Computed values

## AcGaN2 [P212121], (102) surface
DFT (r2SCAN) results
surface energy: 1.1 J/m²